Simulation summary

We ran HSE on amorphous indium hafnium oxide (In:Hf = 5:1 in atomic ratio) with interstitial hydrogen (averaged over sites) (remark: a learned potential made the glass; not checked against measurements; some of its traps are shallow in r2SCAN, and may ionise in a larger cell) and found that its energy as a hydroxyl beside two trapped electrons less that as a hydride (charge -1) is -0.46 eV.